Simulation summary

Crystal; Space group; Functional; Result
Au8GaSb2; C2/m, No. 12; r2SCAN meta-GGA; "imaginary part of the interband dielectric function at 3 eV 10; imaginary part of the interband dielectric function at 5 eV 4.9"
BaMg2Bi2; P-3m1; r2SCAN+rVV10; "m*_DOS (electrons) 1.3 m₀; effective density of states for electrons at T = 300 K 3.6e+19 per cm³; CB1–CB2 separation 0.34 eV; valence-band hole effective mass 0.40 m₀; m*_DOS,h 0.80 m₀; effective density of states in the valence band at 300 K 1.8e+19 per cm³"